We ran PBEsol on Lu2B [R-3m] (with the lattice vectors of Gd2B) (remark: without LO-TO splitting) and found that its highest zone-center phonon is 417 cm⁻¹.